Calculated properties

Compound; System; Theory; Remark; Activation energy from the adsorbed state [eV]; Energy of the transition state with respect to the infinitely separated reactants [eV]; Transition-state energy relative to the adsorbed products [eV]; Overall ΔE‡ including the desorption step (greatest rise from any state to any that follows it) [eV]
α-cristobalite SiO₂(101) surface with 4.9 single silanol groups/nm²; "reaction Ge-O-H* + SiCl4 → Ge-O-SiCl3* + HCl (next cycle's ligand exchange; following O-H* + GeCl4 → O-GeCl3* + HCl and then O-GeCl3* + H2O → O-GeCl2(OH)* + HCl and then O-GeCl2(OH)* + H2O → O-GeCl(OH)2* + HCl and then O-GeCl(OH)2* + H2O → O-Ge(OH)3* + HCl; the grafted Ge is bonded to one O of the surface), in-plane supercell area of 1.63 nm²"; rev-vdW-DF2//r2SCAN+rVV10; "r2SCAN+rVV10 missed its lab check on barriers; a lower path may exist"; 0.80; 0.38; 1.02; 0.80